First-principles data

Formula & Space group & System & Functional & VBM-referenced binding energy (BE) [eV] \\
\hline
BiS2 & C2/m & Bi 4f7/2 core level & HSE06 & 156.23 \\
sinoite (Si2ON2) & - & Si 2p3/2 core level & HSE06 & 99.40 \\
Lu2(CN2)3 & R-3c & Lu 4d5/2 core level & HSE06 & 188.97 \\
Y2MoO6 & C2/c & Mo 3d5/2 core level & HSE06 & 229.66 \\